Computed values

The Heᵢ defect in A15 AuTa₃ in Pm3̄n, cubic was studied in r2SCAN, where its binding energy of one added He atom equals -3.22 eV and its volume that one added He atom takes up equals 5.5 Å³. Within r2SCAN, the Heᵢ defect in Zr₃Y₅N₈ in R3̄m, rhombohedral is found to have a binding energy of one added He atom of -2.71 eV, a volume that one added He atom takes up of 4.1 Å³ and a change of the cell's net moment with one He atom added of 0.00 μB. Interstitial He in ZnMoN2 in P63mc was studied in r2SCAN, where its binding energy of one added He atom equals -2.05 eV, its volume that one added He atom takes up equals 3.4 Å³ and its change of the cell's net moment with one He atom added equals 0.00 μB. The Heᵢ defect in monoclinic Pt₃Si was studied in r2SCAN (remark: with the framework broken), where its binding energy of one added He atom equals -3.70 eV. The Heᵢ defect in Sc₅SiS₄ in I4/m, tetragonal was studied in r2SCAN, where its binding energy of one added He atom equals -2.37 eV, its volume that one added He atom takes up equals 9.0 Å³ and its change of the cell's net moment with one He atom added equals 0.00 μB. Within r2SCAN, interstitial He in La2Ru12P7 in P-6 (remark: in a cell of 42 atoms) is found to have a binding energy of one added He atom of -2.75 eV and a volume that one added He atom takes up of 5.4 Å³. The Heᵢ defect in GaZr₃C in Cmcm, orthorhombic was studied in r2SCAN, where its binding energy of one added He atom equals -2.18 eV, its volume that one added He atom takes up equals 2.1 Å³ and its change of the cell's net moment with one He atom added equals 0.00 μB. Within r2SCAN, interstitial He in Hf5ZrN5 in C2/m is found to have a binding energy of one added He atom of -3.47 eV, a volume that one added He atom takes up of 4.0 Å³ and a change of the cell's net moment with one He atom added of 0.00 μB. Interstitial He in Hf2GaC in P63/mmc was studied in r2SCAN, where its binding energy of one added He atom equals -1.78 eV, its volume that one added He atom takes up equals 5.1 Å³ and its change of the cell's net moment with one He atom added equals 0.00 μB. Within r2SCAN, the Heᵢ defect in PtNbSi in Pnma, orthorhombic is found to have a binding energy of one added He atom of -4.03 eV, a volume that one added He atom takes up of 7.0 Å³ and a change of the cell's net moment with one He atom added of 0.00 μB. The Heᵢ defect in Al₃GaO₆ in R3̄, rhombohedral was studied in r2SCAN, where its binding energy of one added He atom equals -2.04 eV, its volume that one added He atom takes up equals 3.1 Å³ and its change of the cell's net moment with one He atom added equals 0.00 μB. Within r2SCAN, the Heᵢ defect in GdCa₂O₃ in P3̄m1, trigonal is found to have a binding energy of one added He atom of -1.69 eV, a volume that one added He atom takes up of 5.4 Å³ and a change of the cell's net moment with one He atom added of 0.32 μB. The Heᵢ defect in Ti₂ScN in Cmmm, orthorhombic was studied in r2SCAN, where its binding energy of one added He atom equals -2.02 eV, its volume that one added He atom takes up equals 4.3 Å³ and its change of the cell's net moment with one He atom added equals 0.00 μB. Within r2SCAN, the Heᵢ defect in CuNiSc in Imma, orthorhombic is found to have a binding energy of one added He atom of -2.68 eV, a volume that one added He atom takes up of 7.4 Å³ and a change of the cell's net moment with one He atom added of 0.00 μB. The Heᵢ defect in Al₃Ag₂Y₃ in Cmcm, orthorhombic was studied in r2SCAN (remark: in a cell of 32 atoms), where its binding energy of one added He atom equals -1.03 eV and its volume that one added He atom takes up equals 3.3 Å³. The Heᵢ defect in Ti₆N in P3̄1m, trigonal was studied in r2SCAN, where its binding energy of one added He atom equals -2.78 eV, its volume that one added He atom takes up equals 5.0 Å³ and its change of the cell's net moment with one He atom added equals 0.00 μB. The Heᵢ defect in GaPt₆Ti in P4/mmm, tetragonal was studied in r2SCAN, where its binding energy of one added He atom equals -4.00 eV, its volume that one added He atom takes up equals 10.6 Å³ and its change of the cell's net moment with one He atom added equals 0.00 μB. Within r2SCAN, the Heᵢ defect in RuLaBa₂O₆ in C2/m, monoclinic is found to have a binding energy of one added He atom of -1.10 eV, a volume that one added He atom takes up of 4.8 Å³ and a change of the cell's net moment with one He atom added of 0.00 μB. Within r2SCAN, the Heᵢ defect in SrBaO₂ in R3̄m, rhombohedral is found to have a binding energy of one added He atom of -1.00 eV, a volume that one added He atom takes up of 5.7 Å³ and a change of the cell's net moment with one He atom added of 0.00 μB. Interstitial He in Nb14S5 in Pnma was studied in r2SCAN, where its binding energy of one added He atom equals -3.00 eV, its volume that one added He atom takes up equals 7.2 Å³ and its change of the cell's net moment with one He atom added equals 0.00 μB. The Heᵢ defect in Sc₄S in R3̄m, rhombohedral was studied in r2SCAN, where its binding energy of one added He atom equals -1.49 eV, its volume that one added He atom takes up equals 3.7 Å³ and its change of the cell's net moment with one He atom added equals 6.02 μB. Interstitial He in Zr6P2O in C2/m was studied in r2SCAN (remark: in a cell of 18 atoms), where its binding energy of one added He atom equals -2.61 eV and its volume that one added He atom takes up equals 5.8 Å³. Within r2SCAN, the Heᵢ defect in Al₃Zr₅C in P6₃/mcm, hexagonal is found to have a binding energy of one added He atom of -2.23 eV, a volume that one added He atom takes up of 7.8 Å³ and a change of the cell's net moment with one He atom added of 0.00 μB. Within r2SCAN, the Heᵢ defect in MoTi₄C₄ in I4/m, tetragonal is found to have a binding energy of one added He atom of -2.48 eV, a volume that one added He atom takes up of 3.8 Å³ and a change of the cell's net moment with one He atom added of 0.00 μB. Within r²SCAN+rVV10, the Heᵢ defect in ZnCdTe₂ in P4̄m2, tetragonal is found to have a binding energy of one added He atom of -0.36 eV, a volume that one added He atom takes up of 4.0 Å³ and a change of the cell's net moment with one He atom added of 0.00 μB. Interstitial He in Nb2Te3 in C2/m was studied in r²SCAN+rVV10, where its binding energy of one added He atom equals -0.91 eV, its volume that one added He atom takes up equals 17.1 Å³ and its change of the cell's net moment with one He atom added equals 0.00 μB. Within r2SCAN, interstitial He in Ni8Pd3As4 in Fm-3m (remark: with the framework broken) is found to have a binding energy of one added He atom of -2.97 eV. The Heᵢ defect in Al₂Ta₃C in P4₁32, cubic was studied in r2SCAN, where its binding energy of one added He atom equals -4.37 eV, its volume that one added He atom takes up equals 5.8 Å³ and its change of the cell's net moment with one He atom added equals 0.00 μB. The Heᵢ defect in Ir₃Si₂ in P3̄m1, trigonal was studied in r2SCAN, where its binding energy of one added He atom equals -2.00 eV, its volume that one added He atom takes up equals 2.7 Å³ and its change of the cell's net moment with one He atom added equals 0.00 μB. The Heᵢ defect in WC-type HfS was studied in r2SCAN (remark: in a cell of 12 atoms), where its binding energy of one added He atom equals -3.16 eV and its volume that one added He atom takes up equals 6.9 Å³. The Heᵢ defect in SrO₃ in Aea2, orthorhombic was studied in r2SCAN (remark: in a cell of 16 atoms), where its binding energy of one added He atom equals -0.63 eV and its volume that one added He atom takes up equals 4.6 Å³. Interstitial He in Lu2Ru2O7 in Fd-3m was studied in r2SCAN, where its binding energy of one added He atom equals -1.31 eV, its volume that one added He atom takes up equals 2.8 Å³ and its change of the cell's net moment with one He atom added equals 0.00 μB.